Computed values

compound	symmetry	method	remark	result
Sc2Rh4ZnPb	R-3m	PET-OMat-S (machine-learned potential)	without LO-TO splitting	top optical phonon 235 cm-1
ordered PbHf0.5Ti0.5O3	P4/mmm, #123	r2SCAN meta-GGA	doubtful	mean electron mass 0.80 m_e
Ca5O15Sb3Ta	P3m1, #156	HSE06 hybrid DFT	-	calculated band gap 3.18 eV
Hf3Cu	P4/mmm	r2SCAN+rVV10	-	volume 19.2 Å³/atom